DFT results

phenacite-type Ge3N4, under biaxial strain of -0.5% in the (0001) plane by DFT (PBE) -> strain energy Es 0.975 meV atom⁻¹, half-trace of the in-plane stress tensor (compression negative) -1.976 GPa
MoO4Rb2 (space group C2/m, monoclinic), uniaxially strained by +0.75% along [100] by DFT (PBE) (remark: doubtful: it includes the strain energy of another functional's geometry) -> strain energy Es -0.643 meV atom⁻¹
Ir4Si4Ta2TiZr (space group Pm, monoclinic), under biaxial strain of -3% in the (001) plane by PET-OMAD-S (machine-learned potential) -> strain energy Es 32.43 meV atom⁻¹, half-trace of the in-plane stress tensor (compression negative) -12.14 GPa
CoFe3 (space group Cmmm, orthorhombic), uniaxially strained by +1.5% along [010] by SevenNet-l3i5 (machine-learned potential) -> strain energy Es 0.987 meV atom⁻¹, uniaxial stress (tension positive) 2.015 GPa
HfSSe (space group P3m1), +3% shear strain between [0001] and [1-100] by rev-vdW-DF2 -> strain energy Es 0.711 meV atom⁻¹, shear stress τ 0.311 GPa
hexagonal graphite (C), under biaxial strain of -1% in the (0001) plane by DFT-LDA -> strain energy Es 7.180 meV atom⁻¹, half-trace of the in-plane stress tensor (compression negative) -13.61 GPa
O5WZr (space group Pm, monoclinic), under biaxial strain of -1% in the (001) plane by PET-MAD-S 1.6 (machine-learned potential) -> strain energy Es 2.472 meV atom⁻¹, half-trace of the in-plane stress tensor (compression negative) -2.993 GPa
Ge4S2SeTe (space group Pm), +1% biaxial strain in the (001) plane by rev-vdW-DF2 -> strain energy Es 1.179 meV atom⁻¹, half-trace of the in-plane stress tensor (compression negative) 0.797 GPa
PbHfO3 (space group I4/m), +3% biaxial strain in the (001) plane by MACE-MPA-0 (machine-learned potential) -> strain energy Es 5.832 meV atom⁻¹, half-trace of the in-plane stress tensor (compression negative) 1.561 GPa
Nb5Si3 (space group P63/mcm), -3% biaxial strain in the (11-20) plane, other dimensions held by DFT (PBEsol) -> strain energy Es 44.62 meV atom⁻¹, half-trace of the in-plane stress tensor (compression negative) -15.75 GPa
AgI3Na2 (space group P-3m1, trigonal), under biaxial strain of +1.6% in the (0001) plane by SevenNet-0 (machine-learned potential) -> strain energy Es 1.372 meV atom⁻¹, half-trace of the in-plane stress tensor (compression negative) 0.436 GPa
zincblende AsIn (space group F-43m, cubic), uniaxially strained by +1% along [001] by r2SCAN meta-GGA -> strain energy Es 0.457 meV atom⁻¹, uniaxial stress (tension positive) 0.512 GPa